Simulation summary

NbSn (space group Cmcm), (001) surface, 11.1 Å film by optB88-vdW → calculated VBM–CBM gap 0.00 eV